| compound | system | functional | remark | result |
|---|---|---|---|---|
| Si(110), with one H on each top Si atom | etch step F2(g) → F (on a further H) + F (on the site's neighbour Si), with the surface's Si-H parted, which frees HF (the first reaction of F2 near the Si-Si chain bond of (*Si)(*SiH)2SiF), 1.25 nm² cell | HSE06-D3(BJ)//r²SCAN+rVV10 | its k-points omit Γ, so the gap may be too wide | calculated Eg of the thin slab before reaction, surface states included 2.51 eV; highest occupied orbital energy of the initial slab on the absolute vacuum scale -5.70 eV; slab LUMO energy vs. vacuum before the reaction step -3.18 eV; calculated Eg of the thin slab with adsorbed products, surface states included 2.49 eV |
| α-cristobalite SiO2(101) at a single-silanol coverage of 4.9 groups/nm² | etch step (*O)3Si(NH2) + HF(g) → (*O)3SiF + NH3(g) (HF replacing NH2), supercell cross-section 1.63 nm² | HSE06-D3(BJ)//r²SCAN+rVV10 | - | calculated Eg of the thin slab before reaction, surface states included 6.96 eV; highest occupied orbital energy of the initial slab on the absolute vacuum scale -8.25 eV; slab LUMO energy vs. vacuum before the reaction step -1.28 eV; calculated HOMO–LUMO gap of the thin slab after the step (including surface states, any gaseous product removed) 7.75 eV; slab HOMO energy vs. vacuum after reaction, with any gas-phase product removed -9.16 eV; lowest unoccupied orbital energy ε_LUMO of the slab relative to E_vac (post-step, any volatile product removed) -1.40 eV |
| (0001) surface of β-Si3N4 terminated by NH2 (6.0 nm⁻²) and NH (6.0 nm⁻²) | etch step (*N)2(*NH)SnF + HF(g) → (*N)2SnF2···*NH2 (HF adding across the Sn-N back bond (to *NH); Sn in place of the reacting Si atom), supercell cross-section 1.50 nm² | HSE06-D3(BJ)//r²SCAN+rVV10 | - | calculated Eg of the thin slab before reaction, surface states included 4.31 eV; highest occupied orbital energy of the initial slab on the absolute vacuum scale -5.14 eV; slab LUMO energy vs. vacuum before the reaction step -0.82 eV; calculated Eg of the thin slab with adsorbed products, surface states included 4.42 eV |